First-principles data

crystal; system; functional; remark; ⁶⁷Zn quadrupolar coupling constant C_Q [MHz]
low-density a-InGaZnO₄ (ρ = 5.53 g/cm³); "Zn atom (bonded to 4 O; 3.87 Å from the defect) at interstitial H (charge -1; as H on metal; nearest metals In at 1.7 Å, Zn at 2.7 Å, In at 2.7 Å, Zn at 3.9 Å and Ga at 3.9 Å)"; LAK on r2SCAN geometries; "such values missed their lab check; a learned potential made the glass; usually not the lowest form at this charge; includes a lasting rearrangement of the glass; the sign means little, as η is near 1"; -15.6